Formula, Theory, Remark, Result
Si diffusion along the (11-23)[1-100] symmetric tilt grain boundary in hcp Ru, RPBE, the same calculation in r2SCAN missed its lab check, energy penalty for substitutional occupancy by Si relative to its most stable state there 0.00 eV; energy of the Si_Ru–V_Ru pair relative to the most stable Si state there 1.21 eV; energy of the Si interstitial/interstitialcy relative to the lowest-energy Si configuration there 0.61 eV
Si diffusion in bulk Ir, DFT-r2SCAN, this method missed its lab check, energy penalty for substitutional occupancy by Si relative to its most stable state there 0.00 eV; energy of the Si_Ir–V_Ir pair relative to the most stable Si state there 1.51 eV
Si diffusion along the Σ13 (431)[-111] symmetric tilt grain boundary in bcc W, DFT-PBEsol, the same calculation in r2SCAN missed its lab check, energy penalty for substitutional occupancy by Si relative to its most stable state there 0.00 eV; energy of the Si_W–V_W pair relative to the most stable Si state there 1.68 eV; energy of the Si interstitial/interstitialcy relative to the lowest-energy Si configuration there 0.76 eV